Q: What does r²SCAN+rVV10//rev-vdW-DF2 give for RuO(tmm) adsorbed on Ru(10-11) (tmm: trimethylenemethane) (remark: the same calculation in rev-vdW-DF2 missed its lab check)?
A: The formation energy (against Ru(s), CH4(g), H2O(g) and H2(g)) is 2.45 eV.

Q: What does RPBE//rev-vdW-DF2 give for CH2CCHC adsorbed on the Al-terminated θ-CuAl2(001) surface (remark: the same calculation in rev-vdW-DF2 missed its lab check; the surface itself rearranges)?
A: The formation energy (against CH4(g) and H2(g)) is 5.97 eV.